With HSE, we obtain for HfSn(BO3)2 (R-3) a volume of 12.1 Å³ per atom.